DFT results

Au₇LiO₄ in C2/m was studied in mBJ, where its hole effective mass (harmonic mean over directions) equals 0.374 m_0.

Within PBEsol, Mg₅PbS₃Se₃ in Cm (at 8 GPa) is found to have a hole effective mass (harmonic mean over directions) of 0.732 m_0.

MoW₂O₉ in Cmmm (+2% biaxial strain in the (001) plane) was studied in PBE (remark: doubtful: the gap is so narrow that the bands may be inverted), where its hole effective mass (harmonic mean over directions) equals 1.960 m_0.

Within PBE, WSe3 in P-421m is found to have a hole effective mass (harmonic mean over directions) of 1.466 m_0.

A two-dimensional (2D) nanosheet of SnS₂ (+4.5% biaxial strain in its plane) was studied in r2SCAN, where its hole effective mass (harmonic mean over directions) equals 1.835 m_0, its E_strain equals 42.95 meV/atom and its mean in-plane 2D stress (positive = tensile) equals 3.598 N/m.

Within PW91, Pb2TiSnO6 in P4/mmm is found to have a hole effective mass (harmonic mean over directions) of 0.486 m_0.

Within PBE+D3(BJ), SnHfS₄ in P3m1 (+2% biaxial strain in the (0001) plane) is found to have a hole effective mass (harmonic mean over directions) of 0.775 m_0, an E_strain of 8.071 meV/atom and a mean in-plane stress (negative in compression) of 2.935 GPa.

GaAlIn₂O₆ in Cm (-0.75% biaxial strain in the (001) plane) was studied in PBE (remark: doubtful), where its hole effective mass (harmonic mean over directions) equals 3.399 m_0.

Sc₄InN₅ in R3̄m was studied in PBEsol, where its hole effective mass (harmonic mean over directions) equals 0.394 m_0.

monoclinic HfO₂ was studied in revPBE (remark: doubtful), where its hole effective mass (harmonic mean over directions) equals 2.750 m_0.

Within PBE, Al₃GaN₄ in Pm (-3% uniaxial strain along [100], other dimensions held) is found to have a hole effective mass (harmonic mean over directions) of 0.652 m_0, an E_strain of 11.44 meV/atom and a uniaxial stress σ (positive in tension) of -11.02 GPa.

Within AM05, Zn₄SSe₂Te in P3m1 is found to have a hole effective mass (harmonic mean over directions) of 0.299 m_0.

Within PBE, InScO₃ in R3c is found to have a hole effective mass (harmonic mean over directions) of 1.802 m_0, a G_VRH of 66.99 GPa, a Hill Young's modulus EH of 176.3 GPa, a single-crystal elastic constant C11 of 273.6 GPa and a single-crystal elastic constant C12 of 137.5 GPa.

Within rev-vdW-DF2, Ge2Ga2O5 in P-3m1 is found to have a hole effective mass (harmonic mean over directions) of 1.069 m_0.

Within LDA (VWN), a two-dimensional (2D) nanosheet of PtSe₂ (-0.5% uniaxial strain in its plane, at right angles to a shortest lattice vector) is found to have a hole effective mass (harmonic mean over directions) of 3.200 m_0.

ScGe₂SbTe₅ in P3m1 (+3% biaxial strain in the (0001) plane) was studied in GLLB-SC, where its hole effective mass (harmonic mean over directions) equals 0.133 m_0.